First-principles data

| compound | symmetry | system | method | remark | substitution energy E_sub [eV] |
|---|---|---|---|---|---|
| Al6 Pd1 Sr2 Zn1 | R-3 | Si substitutional on Al (Si_Al), site fraction 1/24 | PET-MAD-S 1.6 (machine-learned potential) | - | 0.26 |
| Cu3PSe4 | Pmn21 | Ga substituting for Cu (site 1 of 2), 1 in 12 | DFT-LDA | doubtful: it includes the strain energy of another functional's geometry | 0.17 |
| Ag3 Al4 Au1 Sr2 | C222 | Si substitutional on Al (Si_Al) (site 2 of 3), site fraction 1/12 | DFT (PBEsol) | - | 0.16 |
| Li8N2Te | I41md | As substituting for Te, 1 in 4 | PET-OMat-S+D3(BJ) (machine-learned potential) | - | 0.97 |